Computed values

Q: What does r²SCAN give for a single aluminum impurity atom in HfVB4 (P6/mmm)?
A: The heat of solution of Al is -0.08 eV, the heat of solution of Al at saturation is 0.11 eV and the change of volume by one atom of Al is 1.1 Å³.

Task: estimate the rev-vdW-DF2 result for Te2Se (P6_3mc).
Answer: net moment 0.0 μB/atom

Task: estimate the the study of a defect (r2SCAN, against HSE06's band edges, with one trapped carrier's self-interaction removed) result for the Na_Ca defect in BaCa2O3 (P-3m1).
Answer: defect's formation energy in mid-gap, under the growth that favours it -0.32 eV

Q: What does r²SCAN give for the (041) surface of La2Ni2In (Pbam) (no spin)?
A: The work function is 3.0 eV.

Q: What does HSE06 give for CsSbSe2 (P-1)?
A: The calculated least direct gap is 2.38 eV.

Task: estimate the r²SCAN result for Ag2SiS3(001) surface (P2_1/c) (remark: may be polar).
Answer: surface energy 0.7 J/m2

Q: What does r²SCAN give for Cu3MnTe4 (P-43m)?
A: The energy of formation is -0.2 eV/atom.

Q: What does HSE06 give for Zn7In8SnP8S8 (P1)?
A: The volume is 24 Å³/atom.

Q: What does r²SCAN give for BiRhSe (P2_13)?
A: The density is 10.18 g/cm³, the energy above competing phases is -101 meV/atom and the cohesive energy is 3.88 eV/atom.
As measured, it has a density of 10.47 g/cm³ (pyrite type, 298 K, ordered, X-ray density).

Q: What does r²SCAN give for Ca5Rh (Pnma)?
A: The energy of formation is -0.2 eV/atom.

Q: What does r²SCAN give for ordered Mg1.5Zn0.5Au3 (P2_1/m)?
A: The shear modulus is 27 GPa and the Young's modulus is 76 GPa.

Q: What does r2SCAN+U give for CoZr2O5 (Cmcm)?
A: The bulk modulus is 162 GPa.